Simulation summary

| Compound | Case | Theory | Remark | Ec − ε(-/2-) [eV] | ε(-/2-) − Ev [eV] |
|---|---|---|---|---|---|
| interstitial O in amorphous InGaZnO4 (cooled at 270 K/ps) | at a site where it rests at charge 0 as a peroxide ion, with O bonded to Zn at 2.00 Å, In at 2.09 Å, and O bonded to In at 2.12 Å, Zn at 2.27 Å, Zn at 2.32 Å | DD-PBE0 | a learned potential made the glass; not checked against measurements, and a related check on crystals missed; a single hole may be bound too weakly; one site in one model; includes a lasting rearrangement of the glass | 1.68 | 1.56 |